Calculated properties

Within r²SCAN+D3(BJ), C$_8$H$_{12}$N$_4$ [#2] is found to have an electron effective mass of 3.69 m_e.
Within PBEsol, ordered LiSn$_{0.5}$Ge$_{0.5}$S$_2$ [#8] is found to have an electron effective mass of 0.40 m_e.
Within rMS-RPBEl, ordered Mg$_{0.5}$Hg$_{0.5}$S [#156] is found to have an electron effective mass of 0.14 m_e.
Within r2SCAN, Mg4Sn3GeAs8 [P1] (-1% uniaxial strain along [001]) is found to have an electron effective mass of 0.10 m_e.
CaMoS4 [I41/a] was studied in r2SCAN, where its electron effective mass equals 0.87 m_e.
Within LDA, CdMnSe$_2$ [#8] is found to have an electron effective mass of 0.13 m_e.
La2PbI2 [R-3m] (+1% biaxial strain in the (001) plane) was studied in vdW-DF3-opt1, where its electron effective mass equals 0.34 m_e.
Ga5Al3As8 [R3m] (+0.5% uniaxial strain along [11-20]) was studied in PBEsol, where its electron effective mass equals 0.05 m_e.
Within LDA, monoclinic Ag$_2$CO$_3$ (-1% uniaxial strain along [001]) is found to have an electron effective mass of 0.77 m_e.
Within PBEsol+D3(BJ), CaS2C2O6H6 [R-3] is found to have an electron effective mass of 0.80 m_e.
2H-WS2 [P63/mmc] (+1.2% shear strain between [11-20] and [1-100]) was studied in r²SCAN+rVV10 (remark: doubtful), where its electron effective mass equals 0.53 m_e.
HfSiO$_4$ [#65] (-2.4% biaxial strain in the (010) plane) was studied in LDA, where its electron effective mass equals 0.59 m_e.
C10H24Cu2N4O8 [P-1] (at 8 GPa) was studied in r²SCAN+D3(BJ) (remark: not the ground state; doubtful: two programs disagree under rVV10), where its electron effective mass equals 5.89 m_e.
Within r²SCAN+D3(BJ), LiCdBr$_3$ [#12] is found to have an electron effective mass of 0.39 m_e.
Within LDA, Sc$_2$Si$_4$O$_{11}$ [#2] (+1.6% uniaxial strain along [100], other dimensions held) is found to have an electron effective mass of 1.82 m_e.
AlB$_4$N$_5$ [#119] (-1.5% biaxial strain in the (100) plane) was studied in LDA, where its electron effective mass equals 0.51 m_e.
Ne [#225] was studied in LDA, where its electron effective mass equals 0.77 m_e. In experiments on Ne (solid, Fm-3m), the electron mass is 0.5 m_e (from Wannier series of CH3I impurity, impurity exciton spectra).
Within PBEsol, orthorhombic ZrGeSiN4 [Imma, orthorhombic] ((001) biaxial strain, ε = +0.5%) is found to have an electron effective mass of 0.37 m_e.
ZrSi$_5$C$_6$ [#115] was studied in SCAN, where its electron effective mass equals 0.90 m_e.
Within HLE17, Ag2Bi2ZrO4Se2 [I4/mmm] is found to have an electron effective mass of 0.32 m_e.
Within PBEsol, In4AlP4As [R3m] is found to have an electron effective mass of 0.05 m_e.
LiSn2Cl5 [P1] (+3% biaxial strain in the (001) plane) was studied in PBEsol, where its electron effective mass equals 1.13 m_e.
Within HSE06+D3(BJ), LiC$_2$N$_3$ [#63] (remark: doubtful) is found to have an electron effective mass of 0.97 m_e.
C10H8I2F2N2Pt [P-1] (at 0.5 GPa) was studied in r²SCAN+D3(BJ) (remark: doubtful), where its electron effective mass equals 2.17 m_e.